DFT results

We ran DFT (PBEsol) on orthorhombic MnPdAu₄Ni₆ in Pmm2, No. 25 and found that its ΔEf is 0.10 eV/atom. When orthorhombic Pt₅Ga₃ in Pbam, No. 55 is calculated with DFT (r2SCAN), the unit-cell parameter a is 5.527 angstrom, the lattice parameter b is 10.92 angstrom, the cell length c is 3.946 angstrom, the theoretical density is 16.52 g/cm³, the mean nearest-neighbour distance is 2.574 angstrom and the average bond length from Ga to its 12 closest atoms is 2.782 angstrom. We ran hybrid DFT (HSE06) on the (100) surface of TiSiSb in P4/nmm (10.8 Å film) and found that its electronic density of states near the Fermi level (within about 0.2 eV) is 0.464 states/eV per atom. When a substitutional magnesium impurity at the sodium site (Mg_Na) (site 1 of 2) in rhombohedral KNa₂SbCl₆ in R3, No. 146 (1 out of 8) is calculated with DFT (r2SCAN), the net magnetic moment of the simulation cell (spin only) is 0.998 μ_B and the highest spin moment of any atom is 0.127 μ_B. We ran vdW-DF2 on the (110) surface plane of tetragonal Ti₂CO in I4₁/amd, No. 141 (film 6.0 angstroms in thickness) and found that its electronic density of states near the Fermi level (within about 0.2 eV) is 0.647 states/eV per atom. When the (001) surface plane of tetragonal CrCu₈ in I4/mmm, No. 139 (film 5.4 angstroms in thickness) is calculated with hybrid DFT (HSE06) (remark: doubtful: it includes the strain energy of another functional's geometry), the specific surface energy is 1.37 J m-2. We ran TM on YAuAgIn in F-43m (remark: doubtful: it includes the strain energy of another functional's geometry) and found that its ΔEf is -0.55 eV/atom. When the (112̄0) surface plane of trigonal W₂RuNi₂Si₄ in P3m1, No. 156 (film 7.8 angstroms in thickness) is calculated with HISS, the vacuum work function is 4.64 eV. We ran HSE12s+SOC on the (100) surface plane of monoclinic Cu₂HfS₃ in P2₁/m, No. 11 (film 6.0 angstroms in thickness) and found that its computed Eg^dir is 1.833 eV. We ran WC on monoclinic NaCuHgGeS₄ in C2, No. 5 (remark: doubtful: it includes the strain energy of another functional's geometry) and found that its mixing energy relative to Na₂HgGeS₄ and Cu₂HgGeS₄ in the I4̄2m structure is 10.17 meV/atom. We ran DFT-LDA on tetragonal Ni₄AgAl₅ in P4/mmm, No. 123 (remark: doubtful: it includes the strain energy of another functional's geometry) and found that its ΔEf is -0.59 eV/atom. We ran hybrid DFT (HSE06) on SrLaFeSnO6 in Pc (remark: not the ground state) and found that its computed largest eigenvalue gap in the neighborhood of the Fermi level is 3.254 eV, its computed highest occupied to lowest unoccupied eigenvalue gap is 3.254 eV and its highest spin moment of any atom is 4.178 μ_B. We ran DFT (PBEsol) on the (100) surface plane of orthorhombic AgInBi in Immm, No. 71 (film 8.3 angstroms in thickness) (remark: doubtful) and found that its electronic density of states near the Fermi level (within about 0.2 eV) is 0.509 states/eV per atom. We ran DFT-LDA on NiCu3 in C2/m and found that its electronic density of states near the Fermi level (within about 0.4 eV) is 0.499 states/eV per atom. When monoclinic Ni₂GeSi in P2₁/m, No. 11 is calculated with SevenNet-l3i5 (machine-learned potential), the GH is 45.78 GPa, the VRH Young's modulus is 125.6 GPa, the VRH Poisson's ratio is 0.371, the longitudinal wave speed cL in a polycrystal is 5.636 km/s, the polycrystalline shear wave velocity is 2.550 km/s and the elastic-constant Debye temperature TD is 365.4 K. When triclinic Ir₂Cu₂S₅O in P1, No. 1 is calculated with SevenNet-l3i5 (machine-learned potential), the elastic-constant Debye temperature TD is 224.0 K. When a neutral O vacancy (next to 1 Ti) in Pb3Zr2TiO9 in P3m1 (30-atom cell) is calculated with DFT (r2SCAN), the computed largest eigenvalue gap in the neighborhood of the Fermi level is 1.640 eV and the computed highest occupied to lowest unoccupied eigenvalue gap is 0.967 eV. When a (11-20) film of SrAl2H2 (about 14 Å thick, with Cl for the outermost H) is calculated with DFT-LDA, the electronic density of states near the Fermi level (within about 0.2 eV) is 0.195 states/eV per atom. We ran DFT-LDA on the (010) surface plane of orthorhombic CaBi₂O₄ in Fdd2, No. 43 (film 6.0 angstroms in thickness) and found that its electron affinity is 3.23 eV. When MgAgBi in F-43m is calculated with hybrid DFT (HSE06) (remark: doubtful: it includes the strain energy of another functional's geometry), the ΔEf is -0.17 eV/atom. We ran hybrid DFT (HSE06) on the (110) surface plane of cubic AcSCl in F4̄3m, No. 216 (film 12.3 angstroms in thickness) and found that its computed band gap is 4.16 eV. When monoclinic Sr₃CaO₁₂ in C2, No. 5 is calculated with MACE-MPA-0 (machine-learned potential), the ΔEf is -1.60 eV/atom. When neutral gallium on the antimony site (Ga_Sb) (site 1 of 4) in orthorhombic Ga₂AlSb₃ in Pmm2, No. 25 (24-atom cell, chemical potentials of the pure elements) is calculated with SOGGA11 (remark: doubtful: it includes the strain energy of another functional's geometry), the defect formation energy is 1.07 eV. When orthorhombic Nb₂VRu₆Zn₃ in Immm, No. 71 is calculated with DFT (r2SCAN), the cell volume per atom is 14.1 Å^3/atom.